Simulation summary

| Crystal | Space group | System | Method | Mean atomic volume [Å³/atom] |
|---|---|---|---|---|
| AlH₅Rb₂ | P4/mmm, No. 123 | - | HSE | 17 |
| In₃Ru | P4₂/mnm, No. 136 | +1% biaxial strain in the (110) plane | PET-OMAD-S+D3(BJ) (machine-learned potential) | 22 |
| Y3AsSe2 | C2/m | - | PET-OMAD-S (machine-learned potential) | 23 |
| Hg₂SSe₄Zn₃ | R3m, No. 160 | +3.6% biaxial strain in the (11-20) plane | PET-OMAD-S (machine-learned potential) | 25 |